{"compound": "C11H11N3S2", "space_group": "P-1, #2", "method": "r2SCAN+rVV10", "energy above hull [meV/atom]": 214, "cohesive energy [eV/atom]": 4.85, "density [g/cm³]": 1.53}